DFT results

CoNi2Si6 [Immm] was studied in r2SCAN, where its density of states within about 0.2 eV of the Fermi energy equals 0.126 states/eV per atom. Within HSE06, AuCu3O2 [R-3m] is found to have a calculated E_gap of 1.6 eV. TiTaAl2 [C2/m] (+0.75% uniaxial strain along [010]) was studied in r2SCAN, where its density of states within about 0.4 eV of the Fermi energy equals 0.569 states/eV per atom. MgMnAs2 [R3m] (on the lattice of MgIrAs2) was studied in PBE, where its density of states within about 0.2 eV of the Fermi energy equals 0.335 states/eV per atom, its Fermi-surface average of vF equals 4.931 10⁵ m/s, its degree of spin polarisation around EF equals 90.16 % and its maximum atom-resolved spin moment equals 3.146 μB. Within r2SCAN, Tl2Sr2NP [Pmmm, orthorhombic] (under an applied pressure of 0.5 GPa) is found to have a V/N of 28 Å3/atom. Ag8S [F-43m] was studied in MACE-MPA-0 (machine-learned potential), where its relative total energy (Immm phase taken as zero) equals 87.37 meV atom⁻¹. lithium bismuthide (Li3Bi) [P63/mmc, hexagonal] was studied in LDA, where its elastic stiffness coefficient c33 equals 73.71 GPa, its elastic stiffness coefficient c44 equals 15.28 GPa, its ν (Hill average) equals 0.179, its longitudinal sound velocity vl (polycrystalline) equals 3.545 km s⁻¹, its shear sound speed (polycrystalline) equals 2.217 km s⁻¹ and its Debye temperature from elastic constants equals 269.0 K. ordered AlTe0.5Se0.5 [R3m, rhombohedral] was studied in r²SCAN+rVV10, where its directionally averaged hole effective mass (harmonic mean) equals 0.419 m_e. Zn3Cd2S3Se2 [R3m, rhombohedral] was studied in r2SCAN, where its V/N equals 23 Å3/atom. Within LDA, ordered Al0.5Ga0.5 [P4/mmm, tetragonal] is found to have a V/N of 16 Å3/atom. Within MACE-MPA-0 (machine-learned potential), GaAgSeTe [Cc, monoclinic] (biaxially strained by -2.4% in the (001) plane) is found to have a V/N of 28 Å3/atom. Within PBE, ScFe6Ge6 [P6/mmm] (no spin) is found to have a ΔE relative to the FM-initialized calculation of 197.8 meV per Fe atom. ZnHgCl4 [P-4m2] was studied in PBE+D3(BJ), where its formation energy equals -0.9 eV per atom. RuTaCN [R3m, rhombohedral] was studied in SCAN, where its electron effective mass equals 0.56 m_e. Within MACE-MPA-0 (machine-learned potential), ordered Ga0.5Al0.5P [P-4m2, tetragonal] is found to have a lowest Γ-point phonon frequency excluding acoustic modes (imaginary reported as negative) of 87.10 1/cm. Pd2PtCoSi4 [Pm, monoclinic] (+2% uniaxial deformation along [010], cell otherwise fixed) was studied in LDA, where its density of states within about 0.2 eV of the Fermi energy equals 0.289 states/eV per atom.